Computed values

Task: estimate the DFT-r2SCAN result for the (10-14) surface of Cr3N2 (space group R-3c).
Answer: surface formation energy 1.74 J/m^2

Q: What does r²SCAN+rVV10 give for the (10-10) surface plane of SnLiN (space group P63mc, no. 186)?
A: The surface formation energy is 0.83 J/m^2.

Q: What does DFT-r2SCAN give for the (110) surface of Ti5FeSb2 (space group I4/mcm)?
A: The surface formation energy is 1.20 J/m^2.

Q: What does DFT-r2SCAN give for the (310) surface plane of V5C2 (space group C2/c, no. 15)?
A: The surface formation energy is 2.93 J/m^2.

Task: estimate the DFT-r2SCAN result for the (10-10) surface plane of ordered ZrSb0.5P0.5 (space group P63/mmc, no. 194).
Answer: surface formation energy 1.24 J/m^2

Q: What does DFT-r2SCAN give for the (100) surface of Zr4Pd2N (space group Fd-3m)?
A: The surface formation energy is 2.04 J/m^2.

Task: estimate the DFT-r2SCAN result for the (101) surface plane of ZnSrO2 (space group Pnma, no. 62).
Answer: surface formation energy 0.92 J/m^2

Q: What does DFT-r2SCAN give for the (102) surface plane of t-HfO2?
A: The surface formation energy is 1.29 J/m^2.

Q: What does DFT-r2SCAN give for the (010) surface plane of CdK2O2 (space group Pbcn, no. 60)?
A: The surface formation energy is 0.54 J/m^2.

Q: What does DFT-r2SCAN give for the (0001) surface plane of Ga2BaO4 (space group P63, no. 173)?
A: The surface formation energy is 0.97 J/m^2.

Task: estimate the DFT-r2SCAN result for the (114) surface of Mn3Co4Ga (space group I4/mmm).
Answer: surface formation energy 2.25 J/m^2

Q: What does DFT-r2SCAN give for the (530) surface plane of ordered Cd0.2Zn0.8S (space group Cmc21, no. 36)?
A: The surface formation energy is 0.47 J/m^2.

Q: What does r²SCAN+rVV10 give for the (110) surface plane of Zn3Ti3N (space group Fd-3m, no. 227)?
A: The surface formation energy is 2.30 J/m^2.

Q: What does DFT-r2SCAN give for the (001) surface plane of GaHg2CuSe4 (space group I-42m, no. 121)?
A: The surface formation energy is 0.23 J/m^2.

Task: estimate the r²SCAN+rVV10 result for the (101) surface plane of ordered CdTe0.2S0.8 (space group I-4m2, no. 119) (remark: may be polar).
Answer: surface formation energy 0.57 J/m^2

Task: estimate the DFT-r2SCAN result for the (110) surface of TlAgPbAs2S5 (space group P-1).
Answer: surface formation energy 0.22 J/m^2